Simulation summary

HSE06 predicts that O on Ge's site in diamond-cubic Ge [Fd-3m] (remark: an unsure finite-size correction; spin-orbit coupling matters here, and is left out; a less sure level; this method missed its lab check) has a transition level ε(0/1−) measured from the VBM of 0.25 eV and a transition level ε(0/1−) measured down from the CBM of 0.51 eV. In experiments on Ge (Fd-3m), the defect level above the valence band is 0.3 eV (for O, acceptor (0/-), substitutional). r2SCAN+rVV10 gives a free-standing (100) film of 7 cation layers cut from body-centred tetragonal (P42/mnm) AlN (Miller indices referred to a 5.3 × 5.3 × 3.1 Å cell, clean surface) (remark: not checked against measurements; the k-mesh can miss a band edge) an average ionization potential of the two surfaces of 5.86 eV, an electron affinity averaged over both surfaces of 2.09 eV and a theoretical VBM–CBM gap (counting any surface states) of 3.77 eV. RPBE + harmonic transition-state theory on rescaled r2SCAN geometries and vibrations predicts that migration of the boron interstitial in tetragonal copper dialuminide (CuAl2) [I4/mcm] (along the slowest direction, in the (001) plane) (remark: not checked against measurements) has a log₁₀[D(100 °C)/(m² s⁻¹)] of -26.4, a log₁₀[D(400 °C)/(m² s⁻¹)] of -17.5, a log₁₀[D(800 °C)/(m² s⁻¹)] of -13.3, an Arrhenius activation energy Ea of diffusion at 400 °C of 1.48 eV and a log10 of the diffusion pre-exponential factor D0 (m²/s) at 400 °C of -6.4. binary-encounter-Bethe (BEB) theory on Hartree-Fock orbitals with an ωB97M-V threshold gives gaseous WCp(CO)2 (name: dicarbonyl(cyclopentadienyl)tungsten) (remark: not checked against measurements; Hartree-Fock's electronic state may differ from DFT's; a ground state's spin is unsure) an electron-impact ionization rate constant (Maxwellian EEDF, Te = 2 eV) of 1.1e-15 m³/s, an electron-impact ionization rate constant (Maxwellian EEDF, Te = 3 eV) of 6.1e-15 m³/s, an electron-impact ionization rate constant (Maxwellian EEDF, Te = 5 eV) of 3.2e-14 m³/s and an electron-impact ionization rate constant (Maxwellian EEDF, Te = 10 eV) of 1.5e-13 m³/s. RPBE on r2SCAN geometries gives Ir-for-Ti substitution in amorphous Ti38B25N37 (averaged over the different sites) (remark: not checked against measurements; a learned potential made the glass; some hops differ from the host atom's; sites were chosen for an easy hop of the host's atom) a solute–vacancy binding energy for an adjacent Ti vacancy (positive = attraction) of -0.17 eV and a ΔEa vs Ti self-diffusion, vacancy hop (barrier difference − binding) of 0.80 eV. ωB97M-V/SMD//B3LYP-D4 predicts that the second intermediate in the aqueous cleavage of the Si-N bond of Si(OH)2-NH in the ring Si(OH)2NH(SiH2NH)2 (a cluster model of silicon nitride) by water (helped by H3PO4) (3 further explicit waters, etchant at 1 mol/L, associative path; at this point: adduct) has a Si-N Wiberg bond order (bond to the leaving group) of 0.74, a net atomic charge of the silicon centre from intrinsic atomic orbitals of 1.80 e and an intrinsic atomic orbital (IAO) charge of the departing nitrogen of -1.20 e. r2SCAN-D4//ωB97X-D3(BJ) gives the gas-phase EI fragmentation GaCl2Br + e⁻ → [GaClBr]⁺ + Cl + 2e⁻ (remark: not checked against measurements) a thermochemical threshold at 0 K of 12.13 eV. PW6B95-D3(BJ)//ωB97X-D3(BJ) predicts that the gas-phase ligand exchange Ru(CH3)Cp(CO)2 + AlH3 → RuH(CH3)(CO)2 + AlH2Cp (remark: not checked against measurements) has a singlet TS enthalpy at 298 K with respect to the isolated reactants (step 1 of 2) of 36.7 kJ/mol. r2SCAN+rVV10 predicts that one Au atom on free-standing monolayer 1H-WS2 with one S vacancy in the upper face (where it lands from below) (remark: this method missed its lab check) has an out-of-plane position relative to the sheet centre plane of -3.89 Å. B2GP-PLYP-D3(BJ)//ωB97X-D3(BJ) predicts that the formation of the GaI⁺/Br⁻ ion pair in electron collisions with free GaBrI molecules (remark: not checked against measurements) has a thermochemical threshold at 0 K of 7.46 eV. ωB97X-D3(BJ) gives gaseous SiF(NH2)2⁻ (singlet, anion of: diamidofluorosilicon) a Hirshfeld charge of the silicon atom of -0.11 e, a Hirshfeld charge of the fluorine atom of -0.34 e and a sum of Hirshfeld atomic charges within each amido ligand of -0.28 e. PBEsol ΔSCF on r2SCAN+rVV10 geometries predicts that a surface Ir atom (bonded to 9 Ir, and to 2 C and Co of the adsorbate; 0.2 Å above the adsorbate-free surface's top heavy atom) beside intact adsorbed CoCp2 on pristine Ir(111) (θ = 0.98 nm⁻²) (remark: its lab check passed, but had no case like this; partly dissociated, with a bond stretched by over 18%) has an Ir 4f7/2 BE (vs. EF, one-point calibration to experiment) of 60.62 eV and a XPS chemical shift of Ir 4f7/2 from the substrate component of -0.19 eV.